First-principles data

## CuPt-ordered GaInSb2, [11-20] axis strained uniaxially by -2%
PET-OMat-S (machine-learned potential) results
elastic strain energy: 2.313 meV/atom
applied uniaxial stress (σ > 0 for tension): -1.101 GPa